{"formula": "single N-for-O substitution in an amorphous oxide with cation composition In:Ga:Zn = 1:2:1", "case": "oxygen site, nearest neighbors in the defect-free cell: Zn 1.99 Å, In 2.16 Å, Ga 2.18 Å, In 2.23 Å", "xc": "HSE06 (relaxed in HSE06)", "remark": "a learned potential made the glass; not checked against measurements, and a related check on crystals missed; the RPA puts such levels lower in energy; one site in one model", "(+1/−1) CTL below the CBM [eV]": 1.35}
{"formula": "tetragonal P42/nmc HfO2 co-doped with Al on 3.12% of cation sites and F on 1.56% of anion sites", "case": "0 GPa, Hf31AlO63F quasirandom supercell, single configuration", "xc": "r²SCAN+rVV10", "remark": "not checked against measurements; the tetragonal cell is distorted, and is tetragonal only on average; the atoms moved further after the cell was relaxed, which leaves some stress", "smallest pseudocubic lattice constant [Å]": 5.043, "median of the three pseudocubic lattice parameters [Å]": 5.043, "maximum pseudocubic lattice parameter [Å]": 5.181}
{"formula": "amorphous In-Ga oxide (In:Ga = 3:1)", "case": "O atom (bonded to 3 In and 1 Ga at 1.86 to 2.30 Å), defect-free, quenched sample 2", "xc": "LAK on r²SCAN geometries", "remark": "such values missed their lab check; a learned potential made the glass", "NQCC C_Q for ¹⁷O [MHz]": -1.77}
{"formula": "gas-phase reaction Al(CH3)3 + Si(NH2)4 → Al(NHSi(NH2)3)(CH3)2 + CH4", "case": "second reactant: a molecular model of an amino group; surface modeled: silicon nitride", "xc": "transition-state theory with Eckart tunneling on ωB97M-V//ωB97X-D3(BJ)", "remark": "not checked against measurements", "log10 of the reaction efficiency k/k_coll at 100 °C in the high-pressure limit": -7.1, "log10 of the reaction efficiency k/k_coll at 200 °C in the high-pressure limit": -6.8, "log10 of the reaction efficiency k/k_coll at 300 °C in the high-pressure limit": -6.5, "log10 of the reaction efficiency k/k_coll at 400 °C in the high-pressure limit": -6.3}
{"formula": "single gas-phase pair of neutral B and Zr atoms", "case": "most stable electronic state found, E = 0 for the dissociated atoms", "xc": "scalar-relativistic ωB97M-V", "remark": "not checked against measurements", "interatomic potential at 0.9 Å [eV]": 59.18, "interatomic potential at 1 Å [eV]": 35.29, "interatomic potential at 1.1 Å [eV]": 20.84, "interatomic potential at 1.2 Å [eV]": 11.77, "interatomic potential at 1.3 Å [eV]": 6.194, "interatomic potential at 1.4 Å [eV]": 2.708}
{"formula": "gas-phase dissociation BMe(OH)2 → B(OH)2 + CH3", "xc": "r²SCAN-D4//ωB97X-D3(BJ)", "remark": "not checked against measurements", "dissociation energy at 0 K [eV]": 4.15}
{"formula": "the gas-phase dissociation Ni(MeCp)H⁺ → NiH⁺ + MeCp", "xc": "ωB97M-V//ωB97X-D3(BJ)", "remark": "not checked against measurements", "dissociation energy at 0 K [eV]": 3.56}
{"formula": "non-crystalline Ga-Zn oxide of metal composition Ga:Zn = 5:1", "case": "O atom (bonded to 3 Ga at 1.84 to 1.96 Å) (the lower in coupling of 2 such), undefected host, quenched structure no. 2", "xc": "r²SCAN with semicore states", "remark": "such values missed their lab check; a learned potential made the glass", "NQCC C_Q for ¹⁷O [MHz]": 4.69}
{"formula": "bond scission in adsorbed CH3CHCH3 yielding CH3CCH3* + H* on the Si/Ti-terminated (131) plane of the C54 polymorph of TiSi2 (Miller indices for a < b < c)", "xc": "RPBE//rev-vdW-DF2", "activation energy (E_a) relative to the adsorbed reactant state [eV]": 0.95}
{"formula": "free-standing (101) slab of polar orthorhombic (Pca21) ZrO2 with 8 cation layers", "case": "polar axis along c, clean surfaces", "xc": "r²SCAN+rVV10", "remark": "not checked against measurements; it may have no barrier to the lower form; only metastable", "mid-film polar off-centering as a proportion of bulk, measured along the bulk off-centering direction [%]": 76, "magnitude of the cation off-centring relative to the anions, parallel to the surface, at the centre of the film [Å]": 0.251, "relative cation–anion displacement at the centre of the film (positive for cations shifted towards the positive surface) [Å]": 0.072}
{"formula": "single gas-phase pair of neutral Mn and Pt atoms", "case": "most stable electronic state found, E = 0 for the dissociated atoms", "xc": "scalar-relativistic LDA", "remark": "not checked against measurements", "interatomic potential at 0.3 Å [eV]": 10675.7, "interatomic potential at 0.35 Å [eV]": 7078.9, "interatomic potential at 0.4 Å [eV]": 4798.9, "interatomic potential at 0.45 Å [eV]": 3358.3, "interatomic potential at 0.5 Å [eV]": 2416.8, "interatomic potential at 0.6 Å [eV]": 1310.4}
{"formula": "an isolated pair of neutral Cr and Se atoms", "case": "lowest electronic state found, head-on collision, by centre-of-mass energy", "xc": "scalar-relativistic ωB97M-V", "remark": "not checked against measurements", "minimum approach distance at an energy of 1 eV [Å]": 1.740, "minimum approach distance at an energy of 3 eV [Å]": 1.659, "minimum approach distance at an energy of 10 eV [Å]": 1.492, "minimum approach distance at an energy of 30 eV [Å]": 1.282, "minimum approach distance at an energy of 100 eV [Å]": 1.021, "minimum approach distance at an energy of 300 eV [Å]": 0.787}
{"formula": "gaseous [Mo(NMe2)5]2", "xc": "ωB97M(2)//PBE0-D3(BJ)", "remark": "a ground state's spin is unsure", "energy of the BS singlet above the triplet [kJ/mol]": 0.0}
{"formula": "α-cristobalite SiO2(101) with 4.9 F atoms per nm²", "case": "ligand transfer F* + BCl3 → Cl* + BFCl2, which hands Cl to a top Si atom (originally bonded to 3 O and 1 F), in-plane supercell area: 1.63 nm2", "xc": "transition-state theory on r²SCAN+rVV10", "remark": "this method missed its lab check on barriers", "log10 of the rate per vacant site in s⁻¹ for barrier crossing from the gas phase, 1 Torr and 150 °C": -12.8, "log10 of the rate per vacant site in s⁻¹ for barrier crossing from the gas phase, 1 Torr and 250 °C": -10.2, "log10 of the rate per vacant site in s⁻¹ for barrier crossing from the gas phase, 1 Torr and 350 °C": -8.4, "log10 of the unimolecular rate constant in s⁻¹ at 150 °C, adsorbed state to transition state": -5.6, "log10 of the unimolecular rate constant in s⁻¹ at 250 °C, adsorbed state to transition state": -2.4, "log10 of the unimolecular rate constant in s⁻¹ at 350 °C, adsorbed state to transition state": -0.2}
{"formula": "gaseous PtBr2(CO)", "case": "name: dibromo(carbonyl)platinum", "xc": "ωB97X-D3(BJ)", "centre-to-ligand Pt–Br distance [Å]": 2.378, "Pt–C distance [Å]": 1.788, "Br–Pt–Br valence angle [°]": 166, "bromine–platinum–carbon angle [°]": 97}
{"formula": "aqueous cleavage of the Si-O bond of Si(OH)3-OPO(OH)2 (a cluster model of phosphosilicate glass) by HF with H3O⁺", "case": "explicit solvation by 3 extra waters, 1 molar etchant in preassociated form, associative channel", "xc": "ωB97M-V/SMD//B3LYP-D4", "remark": "this method missed its lab check", "in vacuo electronic energy contribution to the free energy of activation at 25 °C [kJ/mol]": -110.4, "implicit-solvent correction to the activation free energy at 25 °C [kJ/mol]": 65.9, "zero-point vibrational energy (ZPVE) contribution to the Gibbs energy of activation at 25 °C [kJ/mol]": 15.9, "ΔH_therm contribution to ΔG‡(25 °C) [kJ/mol]": -4.4, "−TΔS‡ at 25 °C [kJ/mol]": 64.8}
{"formula": "CH2CCH adsorbed on Al/Sc-terminated Al3Sc(111)", "xc": "optB88-vdW//rev-vdW-DF2", "remark": "the same calculation in rev-vdW-DF2 missed its lab check", "formation energy ΔE_f with respect to gaseous CH4 and H2 [eV]": 3.24}
{"formula": "a 3-layer stack of BN in Ab Ca Ac stacking", "case": "sites lettered from the bottom, anions in capitals", "xc": "LDA", "remark": "not checked against measurements", "atom-averaged electrostatic potential of layer 2 minus that of layer 1 (counting from the bottom) [mV]": -129.2, "atom-averaged electrostatic potential of layer 3 minus that of layer 2 (counting from the bottom) [mV]": -19.8}
{"formula": "rutile magnesium fluoride", "sg": "P4_2/mnm, tetragonal", "case": "Cl in an interstitial position (Cl_i)", "xc": "r²SCAN", "remark": "the guest may have taken a host atom's site", "Bader charge on Cl for defect charge state q = +3 [e]": 1.27, "Bader charge on Cl for defect charge state q = +2 [e]": 0.81}
{"formula": "bare W(110) versus amorphous Si3N4 with 4.3 NH2 and 4.3 NH per nm²", "case": "initial uptake of dichlorobis(cyclopentadienyl)hafnium after the inhibitor (dimethylamino)trimethylsilane (100 Pa; a layer with a one-molecule gap in each cell wherever it stays), precursor at 10 Pa", "xc": "transition-state theory on optB88-vdW//r²SCAN+rVV10 (no better than guessing on published processes)", "remark": "r2SCAN+rVV10 missed its lab check on sticking probabilities; first steps on ideal surfaces, not a film's selectivity; one patch of a glass that a learned potential made; the limits are for a further step that takes 1 s or no time; the reference surface relaxed to a lower form; the slab has a lower form; this approach missed its lab check on selectivity; uptake on W(110) may be too high", "lower limit of log10 of the uptake-rate ratio W(110)/Si3N4 at 250 °C": 3.8, "lower limit of log10 of the uptake-rate ratio W(110)/Si3N4 at 350 °C": 1.0, "upper limit of the common logarithm of the uptake rate on W(110) divided by that on Si3N4, 250 °C": 5.6, "upper limit of the common logarithm of the uptake rate on W(110) divided by that on Si3N4, 350 °C": 5.6}
{"formula": "cubic zinc-blende GaN with 50% of the cations substituted by Sc", "case": "0 GPa, Ga24Sc24N48 quasirandom supercell, single configuration", "xc": "r²SCAN", "remark": "not checked against measurements", "ΔE relative to wurtzite [meV per formula unit]": 96.1}
{"formula": "cyclo[CH2CH2CHCHCH] adsorbed on Pt(111)", "xc": "optB88-vdW//rev-vdW-DF2", "remark": "the same calculation in rev-vdW-DF2 missed its lab check", "formation energy ΔE_f with respect to gaseous CH4 and H2 [eV]": 3.44}
{"formula": "AlN(10-10), with one NH2 on each top Al and one H on each top N", "case": "band of the antisymmetric C-H stretch of CH3 bonded to N (the higher in wavenumber of 2 such; 2 modes per cell) at the reacting site after the step N-H* + Hf(NEtMe)4 → N-Hf(NEtMe)3* + HNEtMe, 0.9 nm² cell", "xc": "PBEsol", "remark": "the product may have lower forms", "average length of the stretching bonds [Å]": 1.105}
{"formula": "the gas-phase dissociative electron attachment e⁻ + Fe(CO)(NO)2 → Fe(CO)(NO) + NO⁻", "xc": "PBE0-D3(BJ)//ωB97X-D3(BJ)", "remark": "not checked against measurements", "thermodynamic energy threshold E_thr at 0 K [eV]": 1.88}
{"formula": "initially bare W(110), after adsorbing 14.2 H per nm²", "case": "0.85 nm² cell", "xc": "RPBE//r²SCAN+rVV10", "remark": "r2SCAN+rVV10 missed its lab check on level shifts", "work function [eV]": 4.23, "modification-induced work function change, ΔΦ [eV]": -0.41}
{"formula": "F-43m InP host with carbon incorporated at 3.7% of the phosphorus lattice positions (7.3×10²⁰ cm⁻³)", "case": "neutral dopants in a periodic supercell, lattice constants fixed at the undoped r2SCAN+rVV10 values, without SOC", "xc": "r²SCAN", "remark": "the same calculation in HSE06 missed its lab check", "calculated hole-induced band gap change in the pristine host (jellium model, equal carrier density) [eV]": 0.014, "optical gap widening in a charged cell of the undoped host with as many holes and a uniform negative background [eV]": 0.373, "hole optical effective mass (undoped host, same hole concentration, jellium background) [m_e]": 0.520, "unscreened plasma energy of the undoped host at the same hole concentration with a jellium background [eV]": 1.39}
{"formula": "β-Si3N4(0001) surface with 6.0 OH and 6.0 NH groups per nm²", "case": "Si atom (in C3H9Si; bonded to 3 C, and to O of the surface) of the adsorbed product of the step O-H* + SiMe3(NMe2) → O-SiMe3* + HNMe2, adsorbed at an areal density of 0.67/nm²", "xc": "PBEsol ΔSCF on r²SCAN+rVV10 geometries", "remark": "its lab check passed, but had no case like this; the surface is metastable, as it has a lower form; the product may have lower forms", "Si 2p3/2 core-electron binding energy (CEBE) from the adsorbate-free substrate's vacuum level on a scale anchored to one measured line [eV]": 106.44, "Si 2p3/2 binding energy shift relative to the substrate peak [eV]": -0.48}
{"formula": "solid SiBr4", "case": "molecular crystal, space group P21/c, 4 formula units per primitive cell", "xc": "rev-vdW-DF2", "remark": "this method missed its lab check on differences between like compounds; this functional's sublimation energies depend on the pseudopotentials", "static-lattice sublimation energy [kJ/mol]": 62.7, "Δ_subH at 298 K [kJ/mol]": 57.8, "E_coh (relative to isolated molecules at the in-crystal geometry) [kJ/mol]": 62.8, "energy change upon gas-phase geometry optimization of a molecule extracted from the crystal [kJ/mol]": -0.1}
{"formula": "a free-standing (001) film of 3 cation layers cut from polar orthorhombic (Pca21) HfO2", "case": "polar axis c, bare", "xc": "HSE06 on r²SCAN+rVV10 geometries", "remark": "this method missed its lab check; it may have no barrier to the lower form; only metastable; the k-mesh can miss a band edge", "bulk-based ionization potential (IP) of the positive polar face [eV]": 7.01, "IP (bulk VBM, P⁻ surface) [eV]": 9.82}
{"formula": "clean In2O3(111) (bixbyite, space group Ia-3)", "case": "Cl atom (bonded to 2 In of the surface) of the adsorbed product of the step HfCl4 → HfCl3* + Cl*, adsorbed at an areal density of 0.56/nm²", "xc": "PBEsol ΔSCF on r²SCAN+rVV10 geometries", "remark": "not checked against measurements; the product may have lower forms", "ΔE_B(Cl 2p3/2) relative to Hf-bonded Cl in HfCl4 gas [eV]": -2.58}
{"formula": "gas-phase dissociative electron attachment e⁻ + SiH(OEt)3 → SiH(OEt)2⁻ + OEt", "xc": "ωB97M-V//ωB97X-D3(BJ)", "remark": "not checked against measurements; a structure keeps a stray imaginary mode", "thermodynamic energy threshold E_thr at 0 K [eV]": 3.81}
{"formula": "H/Si(001)-(2×1) with unrebonded SB-type steps", "case": "reaction Si3H8(g) + H* → Si2H5* + SiH4(g) (exchange with a surface group; the molecule's Si atom gives one of its own H atoms to the leaving group, and takes the surface's) at a surface Si atom at a step's edge, 4.73 nm² simulation cell", "xc": "ωB97M-V//r²SCAN+rVV10", "remark": "not checked against measurements", "E_a (relative to the adsorbed state) [eV]": 1.61, "ΔE‡ measured from the infinitely separated reactants [eV]": 1.12, "reverse barrier height with respect to the products in their adsorbed state [eV]": 1.66, "overall energy barrier including desorption (largest rise from any state to a later one) [eV]": 1.61}